Computed values

## bare (110) surface of rutile TiO<sub>2</sub>, S atom (in SH; bonded to H, and to Ti of the surface; accepting an H bond from O) of the adsorbed product of the step H2S → SH* + H* (H2S dissociates at a bond to H), coverage 0.87 per nm²
r2SCAN+rVV10 results
remark: the product may have lower forms
d_S-H: 1.34 Å
d(S–Ti_surf): 2.36 Å
H···A distance as acceptor A in O–H···A: 2.33 Å
height along the surface normal, measured from the adsorbate-free slab's topmost heavy atom: 1.3 Å

## hexagonal La<sub>2</sub>O<sub>3</sub>(0001) hydroxylated to 10.0 OH groups/nm², S atom (in SH; bonded to H, and to 2 La of the surface; accepting an H bond from O) of the adsorbed product of the step OH* + H2S → SH* + H2O, coverage 0.83 per nm²
r2SCAN+rVV10 results
remark: one of several forms of this termination; the surface is metastable, as it has a lower form; the product may have lower forms
d_S-H: 1.34 Å
closest S–La contact distance to the surface: 3.09 Å
length of the longest bond from sulfur to surface lanthanum: 3.19 Å
H···A distance as acceptor A in O–H···A: 2.46 Å
height along the surface normal, measured from the adsorbate-free slab's topmost heavy atom: 0.8 Å